First-principles data

ωB97M-V//PBE0-D3(BJ) run on the gas-phase reaction SnCl4 + HF → SnFCl3 + HCl (remark: not checked against measurements) finished: reaction enthalpy at 298 K = 29.2 kJ/mol, Gibbs free energy of reaction at 298 K and 1 bar = 25 kJ/mol, Gibbs free energy of reaction at 500 K and 1 bar = 21 kJ/mol, Gibbs free energy of reaction at 700 K and 1 bar = 18 kJ/mol